Calculated properties

diffusion of the pair of substitutional P and a vacancy on Al sites along the (211) twin boundary in θ-CuAl2 | RPBE (remark: not checked against measurements; a lower path may exist) | migration barrier (along [01-1]): 0.91 eV | migration barrier (in the plane, perpendicular to [01-1]): 0.91 eV | migration barrier in the easiest direction minus the bulk's: 0.10 eV | migration barrier in the easiest direction minus the bulk's, plus the segregation energy: -0.50 eV